First-principles data

Crystal; Symmetry; Theory; Result
potassium hexachlorotungstate(V) (KWCl6); C2/c, no. 15; r2SCAN+U+rVV10; electron effective mass m* 2.90 m0
tripotassium hydrogen diselenate (K3HSe2O8); C2/c, no. 15; r2SCAN; B_0 26 GPa
C8H10Br2CdN6O2; P-1; r2SCAN+rVV10; "valence-band hole effective mass at an angle of 4° to a 3.9 m0; hole effective mass at 5° from the normal to the ac plane 17 m0"
PtCuAuIn; I-4m2; r2SCAN; volume per atom 16 A^3/atom
InPu2Cl6; P-31m; HSE06; computed smallest direct band-gap energy E_g,dir 0.68 eV
C13H10O3S4; P-1, no. 2; r2SCAN+rVV10 shifted to the HSE06 gap; "refractive index at 589 nm at 48° to the c axis 1.32; refractive index for 589 nm light polarised at an angle of 7° to the a-axis 1.61; principal refractive index at 589 nm (34° from b) 2.15"
Zr6AuSb2; P-62m, no. 189; r2SCAN; "Zr 4d PDOS per atom integrated over occupied states 3.2; occupied Zr 4d band center relative to the Fermi level -1.65 eV; Au 5d PDOS per atom integrated over occupied states 9.3; occupied Au 5d band center relative to the Fermi level -5.79 eV; Sb 5s PDOS per atom integrated over occupied states 1.5; occupied Sb 5s band center relative to the Fermi level -10.22 eV"
ScAgAuZn; F-43m; r2SCAN; "closest Ag–Zn contact distance 2.82 angstrom; closest Sc–Ag contact distance 2.82 angstrom; closest Sc–Au contact distance 2.82 angstrom"